Calculated properties

Task: estimate the DFT (PBEsol) result for Au5Pd intermetallic [R32, #155] (remark: without LO-TO splitting).
Answer: highest Γ-point phonon frequency 160 cm-1

Task: estimate the r²SCAN+SOC result for Ti3W2Al intermetallic [P4/mmm, #123].
Answer: electronic DOS in a window of about ±0.2 eV centered on the Fermi energy 0.906 states/eV per atom

Task: estimate the r²SCAN+rVV10 result for Ti4TaAg3 intermetallic [P4/mmm, #123].
Answer: enthalpy of formation 0.07 eV per atom

Q: What does DFT (PBEsol) give for Sr2AlO4 (strontium aluminum oxide) [I4/mmm, #139]?
A: The single-crystal elastic constant C44 is 54.81 GPa, the Poisson's ratio from the Hill-averaged bulk and shear moduli is 0.288, the aggregate compressional wave velocity VP is 6.380 km/s, the transverse elastic wave velocity in the polycrystal is 3.483 km/s and the elastic-constant Debye temperature TD is 496.5 K.

Q: What does PET-MAD-S 1.6 (machine-learned potential) give for Ba4P2O [Cmce, #64] ((001) in-plane biaxial strain of +0.5%)?
A: The volume per atom is 32.0 Å³ per atom.

Q: What does DFT (r2SCAN) give for Zr3Pt3GeSi2 [Imm2, #44]?
A: The enthalpy of formation is -1.14 eV per atom.

Task: estimate the PET-MAD-S 1.6 (machine-learned potential) result for CsYBiH [P3m1].
Answer: volume per atom 38.3 Å³ per atom

Q: What does hybrid DFT (HSE06) give for Ta3CuZn2 intermetallic [P4/mmm, #123]?
A: The lowest zone-center optical phonon frequency (negative if imaginary) is 77.82 cm-1.

Q: What does r²SCAN+rVV10+SOC give for Lu2RuNi3 intermetallic [R-3m, #166]?
A: The electronic DOS in a window of about ±0.2 eV centered on the Fermi energy is 0.910 states/eV per atom.

Task: estimate the hybrid DFT (HSE06) result for BAl3P3As [Pmm2] (remark: doubtful: it includes the strain energy of another functional's geometry).
Answer: enthalpy of formation -0.43 eV per atom

Q: What does DFT (r2SCAN) give for Al2BiSbTe4 [P2/m] (at 1 GPa)?
A: The electronic DOS in a window of about ±0.2 eV centered on the Fermi energy is 0.444 states/eV per atom.

Task: estimate the DFT (r2SCAN) result for BaAu2SnTe2Se2 [C2].
Answer: theoretical Eg (direct) 0.744 eV